{"formula": "Sr2PdPt4Sn3", "sg": "P-4m2, no. 115", "xc": "DFT-r2SCAN", "mean Bader charge on strontium atoms [e]": 1.44, "mean Bader charge on palladium atoms [e]": -0.30, "mean Bader charge on platinum atoms [e]": -1.07, "mean Bader charge on tin atoms [e]": 0.57}
{"formula": "LaRu3Si7", "sg": "R-3c, no. 167", "xc": "DFT-r2SCAN", "mean Bader charge on lanthanum atoms [e]": 1.47, "mean Bader charge on ruthenium atoms [e]": -0.95, "mean Bader charge on silicon atoms [e]": 0.20}
{"formula": "Mg3B7O13S", "sg": "I-4c2, no. 120", "xc": "DFT-r2SCAN", "mean Bader charge on magnesium atoms [e]": 1.77, "mean Bader charge on boron atoms [e]": 2.43, "mean Bader charge on oxygen atoms [e]": -1.65, "mean Bader charge on sulfur atoms [e]": -0.89}
{"formula": "Ni2Pd6Cu3", "sg": "P-1, no. 2", "xc": "DFT-r2SCAN", "mean Bader charge on nickel atoms [e]": 0.32, "mean Bader charge on palladium atoms [e]": -0.21, "mean Bader charge on copper atoms [e]": 0.21}
{"formula": "MnNiP2", "sg": "Pmn2_1, no. 31", "xc": "DFT-r2SCAN", "mean Bader charge on manganese atoms [e]": 0.76, "mean Bader charge on nickel atoms [e]": 0.22, "mean Bader charge on phosphorus atoms [e]": -0.49}
{"formula": "P2Se", "sg": "Cm", "xc": "r2SCAN+rVV10", "mean Bader charge on phosphorus atoms [e]": 0.12, "mean Bader charge on selenium atoms [e]": -0.24}
{"formula": "Sc2Ru5AlB2", "sg": "P4/mbm, no. 127", "xc": "DFT-r2SCAN", "mean Bader charge on scandium atoms [e]": 1.59, "mean Bader charge on ruthenium atoms [e]": -0.86, "mean Bader charge on aluminum atoms [e]": 1.77, "mean Bader charge on boron atoms [e]": -0.33}
{"formula": "Cs2ScInTe4", "sg": "Fddd, no. 70", "xc": "r2SCAN+rVV10", "mean Bader charge on cesium atoms [e]": 0.80, "mean Bader charge on scandium atoms [e]": 1.62, "mean Bader charge on indium atoms [e]": 0.74, "mean Bader charge on tellurium atoms [e]": -0.99}